* an isolated pair of neutral Be and K atoms, lowest electronic state found, relative to the separate atoms: scalar-relativistic ωB97M-V (remark: not checked against measurements) interaction potential at an internuclear distance of 1.3 Å 10.77 eV, interaction potential at an internuclear distance of 1.4 Å 8.208 eV, interaction potential at an internuclear distance of 1.5 Å 6.479 eV, interaction potential at an internuclear distance of 1.6 Å 5.234 eV, interaction potential at an internuclear distance of 1.8 Å 3.478 eV, interaction potential at an internuclear distance of 2 Å 2.250 eV
* isolated neutral H–P diatomic system, state: lowest found, energy reference: free atoms: scalar-relativistic MP2 (remark: not checked against measurements) interaction potential at an internuclear distance of 1.2 Å -2.195 eV
* isolated neutral K–Re diatomic system, state: lowest found, energy reference: free atoms: scalar-relativistic MP2 (remark: not checked against measurements; lacks spin-orbit coupling, which matters here; less sure, as one determinant describes the pair poorly) interaction potential at an internuclear distance of 2.4 Å 1.514 eV, interaction potential at an internuclear distance of 2.6 Å 1.059 eV, interaction potential at an internuclear distance of 2.8 Å 0.481 eV
* isolated neutral Mg–Ar diatomic system, state: lowest found, energy reference: free atoms: scalar-relativistic CCSD(T) (remark: not checked against measurements) interaction potential at an internuclear distance of 0.125 Å 10900.7 eV, interaction potential at an internuclear distance of 0.15 Å 7988.7 eV, interaction potential at an internuclear distance of 0.2 Å 4642.6 eV, interaction potential at an internuclear distance of 0.25 Å 2918.6 eV, interaction potential at an internuclear distance of 0.3 Å 1967.1 eV, interaction potential at an internuclear distance of 0.35 Å 1408.4 eV
* isolated neutral Ag–Sb diatomic system, state: lowest found, energy reference: free atoms: scalar-relativistic CCSD(T) (remark: not checked against measurements) interaction potential at an internuclear distance of 1.3 Å 73.25 eV, interaction potential at an internuclear distance of 1.4 Å 46.59 eV, interaction potential at an internuclear distance of 1.5 Å 29.51 eV, interaction potential at an internuclear distance of 1.6 Å 18.47 eV, interaction potential at an internuclear distance of 1.8 Å 6.593 eV, interaction potential at an internuclear distance of 2 Å 1.507 eV
* isolated neutral Nb–Xe diatomic system, state: lowest found, energy reference: free atoms: scalar-relativistic Hartree-Fock (remark: not checked against measurements) interaction potential at an internuclear distance of 0.8 Å 653.6 eV, interaction potential at an internuclear distance of 0.9 Å 422.7 eV, interaction potential at an internuclear distance of 1 Å 284.1 eV, interaction potential at an internuclear distance of 1.1 Å 195.1 eV, interaction potential at an internuclear distance of 1.2 Å 136.0 eV, interaction potential at an internuclear distance of 1.3 Å 95.63 eV
* an isolated pair of neutral Sr and W atoms, lowest electronic state found, relative to the separate atoms: scalar-relativistic LDA (remark: not checked against measurements) interaction potential at an internuclear distance of 0.8 Å 580.1 eV, interaction potential at an internuclear distance of 0.9 Å 357.5 eV, interaction potential at an internuclear distance of 1 Å 222.9 eV
* an isolated pair of neutral Be and Kr atoms, lowest electronic state found, relative to the separate atoms: scalar-relativistic CCSD(T) (remark: not checked against measurements) interaction potential at an internuclear distance of 0.8 Å 89.79 eV, interaction potential at an internuclear distance of 0.9 Å 61.22 eV, interaction potential at an internuclear distance of 1 Å 41.76 eV, interaction potential at an internuclear distance of 1.1 Å 28.38 eV, interaction potential at an internuclear distance of 1.2 Å 19.30 eV, interaction potential at an internuclear distance of 1.3 Å 13.22 eV
* isolated neutral Pd–Sn diatomic system, state: lowest found, energy reference: free atoms: scalar-relativistic LDA (remark: not checked against measurements) interaction potential at an internuclear distance of 1.4 Å 41.60 eV, interaction potential at an internuclear distance of 1.5 Å 24.98 eV, interaction potential at an internuclear distance of 1.6 Å 14.08 eV, interaction potential at an internuclear distance of 1.8 Å 2.560 eV, interaction potential at an internuclear distance of 2 Å -1.996 eV, interaction potential at an internuclear distance of 2.2 Å -3.514 eV
* an isolated pair of neutral Mg and Pd atoms, lowest electronic state found, relative to the separate atoms: scalar-relativistic CCSD(T) (remark: not checked against measurements) interaction potential at an internuclear distance of 0.5 Å 1063.8 eV, interaction potential at an internuclear distance of 0.7 Å 363.2 eV, interaction potential at an internuclear distance of 0.8 Å 228.0 eV, interaction potential at an internuclear distance of 0.9 Å 146.2 eV, interaction potential at an internuclear distance of 1 Å 93.78 eV, interaction potential at an internuclear distance of 1.1 Å 59.14 eV
* isolated neutral Na–Cu diatomic system, state: lowest found, energy reference: free atoms: scalar-relativistic MP2 (remark: not checked against measurements) interaction potential at an internuclear distance of 1.8 Å 0.457 eV, interaction potential at an internuclear distance of 2 Å -0.669 eV, interaction potential at an internuclear distance of 2.2 Å -1.210 eV
* isolated neutral Ca–W diatomic system, state: lowest found, energy reference: free atoms: scalar-relativistic ωB97M-V (remark: not checked against measurements; lacks spin-orbit coupling, which matters here) interaction potential at an internuclear distance of 1 Å 141.4 eV, interaction potential at an internuclear distance of 1.1 Å 90.51 eV, interaction potential at an internuclear distance of 1.2 Å 59.10 eV, interaction potential at an internuclear distance of 1.3 Å 38.40 eV, interaction potential at an internuclear distance of 1.4 Å 24.58 eV, interaction potential at an internuclear distance of 1.5 Å 15.59 eV
* isolated neutral Ne–Sr diatomic system, state: lowest found, energy reference: free atoms: scalar-relativistic Hartree-Fock (remark: not checked against measurements) interaction potential at an internuclear distance of 1.1 Å 48.25 eV, interaction potential at an internuclear distance of 1.2 Å 33.78 eV, interaction potential at an internuclear distance of 1.3 Å 23.65 eV, interaction potential at an internuclear distance of 1.4 Å 16.43 eV, interaction potential at an internuclear distance of 1.5 Å 11.31 eV, interaction potential at an internuclear distance of 1.6 Å 7.742 eV
* isolated neutral N–Zr diatomic system, state: lowest found, energy reference: free atoms: scalar-relativistic PBE0 (remark: not checked against measurements) interaction potential at an internuclear distance of 0.15 Å 9280.8 eV, interaction potential at an internuclear distance of 0.2 Å 5433.3 eV, interaction potential at an internuclear distance of 0.25 Å 3496.6 eV, interaction potential at an internuclear distance of 0.3 Å 2311.8 eV, interaction potential at an internuclear distance of 0.35 Å 1575.8 eV, interaction potential at an internuclear distance of 0.4 Å 1108.1 eV
* isolated neutral Sc–Br diatomic system, state: lowest found, energy reference: free atoms: scalar-relativistic r2SCAN (remark: not checked against measurements) interaction potential at an internuclear distance of 2 Å -2.555 eV, interaction potential at an internuclear distance of 2.2 Å -4.058 eV
* isolated neutral Ga–Zr diatomic system, state: lowest found, energy reference: free atoms: scalar-relativistic CCSD(T) (remark: not checked against measurements; less sure, as one determinant describes the pair poorly) interaction potential at an internuclear distance of 1.5 Å 17.49 eV, interaction potential at an internuclear distance of 1.6 Å 11.29 eV, interaction potential at an internuclear distance of 1.8 Å 4.238 eV
* isolated neutral He–Cu diatomic system, state: lowest found, energy reference: free atoms: scalar-relativistic r2SCAN (remark: not checked against measurements) interaction potential at an internuclear distance of 0.05 Å 11415.7 eV, interaction potential at an internuclear distance of 0.07 Å 7174.3 eV, interaction potential at an internuclear distance of 0.1 Å 4216.2 eV, interaction potential at an internuclear distance of 0.125 Å 2954.8 eV, interaction potential at an internuclear distance of 0.15 Å 2168.7 eV, interaction potential at an internuclear distance of 0.2 Å 1258.8 eV
* isolated neutral F–As diatomic system, state: lowest found, energy reference: free atoms: scalar-relativistic CCSD(T) (remark: not checked against measurements) interaction potential at an internuclear distance of 0.15 Å 9932.9 eV, interaction potential at an internuclear distance of 0.2 Å 5700.6 eV, interaction potential at an internuclear distance of 0.3 Å 2420.3 eV, interaction potential at an internuclear distance of 0.35 Å 1636.9 eV, interaction potential at an internuclear distance of 0.4 Å 1140.7 eV, interaction potential at an internuclear distance of 0.45 Å 817.4 eV
* an isolated pair of neutral Be and In atoms, lowest electronic state found, relative to the separate atoms: scalar-relativistic LDA (remark: not checked against measurements) interaction potential at an internuclear distance of 1.5 Å 5.392 eV, interaction potential at an internuclear distance of 1.6 Å 3.447 eV, interaction potential at an internuclear distance of 1.8 Å 1.160 eV, interaction potential at an internuclear distance of 2 Å -0.227 eV, interaction potential at an internuclear distance of 2.2 Å -0.853 eV, interaction potential at an internuclear distance of 2.4 Å -1.064 eV
* isolated neutral H–Zr diatomic system, state: lowest found, energy reference: free atoms: scalar-relativistic Hartree-Fock (remark: not checked against measurements) interaction potential at an internuclear distance of 0.6 Å 66.29 eV, interaction potential at an internuclear distance of 0.7 Å 40.00 eV, interaction potential at an internuclear distance of 0.8 Å 24.77 eV, interaction potential at an internuclear distance of 0.9 Å 15.58 eV, interaction potential at an internuclear distance of 1 Å 9.773 eV, interaction potential at an internuclear distance of 1.1 Å 5.939 eV
* isolated neutral Ag–Au diatomic system, state: lowest found, energy reference: free atoms: scalar-relativistic LDA (remark: not checked against measurements) interaction potential at an internuclear distance of 0.4 Å 8211.7 eV, interaction potential at an internuclear distance of 0.45 Å 5709.1 eV, interaction potential at an internuclear distance of 0.5 Å 4092.7 eV, interaction potential at an internuclear distance of 0.6 Å 2253.6 eV, interaction potential at an internuclear distance of 0.7 Å 1293.1 eV, interaction potential at an internuclear distance of 0.8 Å 757.7 eV
* an isolated pair of neutral Mn and Fe atoms, lowest electronic state found, relative to the separate atoms: scalar-relativistic LDA (remark: not checked against measurements) interaction potential at an internuclear distance of 1.1 Å 26.06 eV, interaction potential at an internuclear distance of 1.2 Å 12.20 eV, interaction potential at an internuclear distance of 1.3 Å 4.908 eV, interaction potential at an internuclear distance of 1.4 Å 1.102 eV, interaction potential at an internuclear distance of 1.5 Å -0.897 eV, interaction potential at an internuclear distance of 1.6 Å -1.790 eV
* isolated neutral P–Mn diatomic system, state: lowest found, energy reference: free atoms: scalar-relativistic Hartree-Fock (remark: not checked against measurements) interaction potential at an internuclear distance of 0.5 Å 782.0 eV, interaction potential at an internuclear distance of 0.6 Å 460.4 eV, interaction potential at an internuclear distance of 0.7 Å 283.9 eV, interaction potential at an internuclear distance of 0.8 Å 172.9 eV, interaction potential at an internuclear distance of 0.9 Å 105.9 eV, interaction potential at an internuclear distance of 1 Å 67.36 eV
* isolated neutral H–O diatomic system, state: lowest found, energy reference: free atoms: scalar-relativistic Hartree-Fock (remark: not checked against measurements) interaction potential at an internuclear distance of 0.6 Å 6.007 eV, interaction potential at an internuclear distance of 0.7 Å 0.428 eV, interaction potential at an internuclear distance of 0.8 Å -2.027 eV
* isolated neutral Rb–Au diatomic system, state: lowest found, energy reference: free atoms: scalar-relativistic LDA (remark: not checked against measurements) interaction potential at an internuclear distance of 1.4 Å 40.07 eV, interaction potential at an internuclear distance of 1.5 Å 25.51 eV, interaction potential at an internuclear distance of 1.6 Å 15.95 eV, interaction potential at an internuclear distance of 1.8 Å 5.443 eV, interaction potential at an internuclear distance of 2 Å 0.717 eV, interaction potential at an internuclear distance of 2.2 Å -1.501 eV
* isolated system of two neutral iridium atoms, state: lowest found, energy reference: free atoms: scalar-relativistic PBE0 (remark: not checked against measurements; lacks spin-orbit coupling, which matters here) interaction potential at an internuclear distance of 1.8 Å 0.948 eV, interaction potential at an internuclear distance of 2 Å -2.619 eV, interaction potential at an internuclear distance of 2.2 Å -3.351 eV
* isolated neutral Ti–Xe diatomic system, state: lowest found, energy reference: free atoms: scalar-relativistic r2SCAN (remark: not checked against measurements) interaction potential at an internuclear distance of 0.25 Å 11878.6 eV, interaction potential at an internuclear distance of 0.3 Å 7644.2 eV, interaction potential at an internuclear distance of 0.35 Å 5167.6 eV, interaction potential at an internuclear distance of 0.4 Å 3641.6 eV, interaction potential at an internuclear distance of 0.45 Å 2655.1 eV, interaction potential at an internuclear distance of 0.5 Å 1961.9 eV
* isolated neutral P–Os diatomic system, state: lowest found, energy reference: free atoms: scalar-relativistic r2SCAN (remark: not checked against measurements) interaction potential at an internuclear distance of 0.6 Å 877.8 eV, interaction potential at an internuclear distance of 0.7 Å 517.8 eV, interaction potential at an internuclear distance of 0.8 Å 316.4 eV
* isolated neutral Kr–Pt diatomic system, state: lowest found, energy reference: free atoms: scalar-relativistic LDA (remark: not checked against measurements) interaction potential at an internuclear distance of 0.8 Å 600.9 eV, interaction potential at an internuclear distance of 0.9 Å 367.3 eV, interaction potential at an internuclear distance of 1 Å 225.9 eV
* isolated neutral Cl–Ta diatomic system, state: lowest found, energy reference: free atoms: scalar-relativistic CCSD(T) (remark: not checked against measurements) interaction potential at an internuclear distance of 0.9 Å 206.8 eV
* isolated neutral O–Xe diatomic system, state: lowest found, energy reference: free atoms: scalar-relativistic LDA (remark: not checked against measurements) interaction potential at an internuclear distance of 1.8 Å -0.932 eV, interaction potential at an internuclear distance of 2 Å -0.863 eV, interaction potential at an internuclear distance of 2.2 Å -0.310 eV, interaction potential at an internuclear distance of 2.4 Å -0.435 eV, interaction potential at an internuclear distance of 2.6 Å -0.426 eV, interaction potential at an internuclear distance of 2.8 Å -0.355 eV
* isolated neutral Y–Os diatomic system, state: lowest found, energy reference: free atoms: scalar-relativistic CCSD(T) (remark: not checked against measurements; lacks spin-orbit coupling, which matters here) interaction potential at an internuclear distance of 1.8 Å -0.545 eV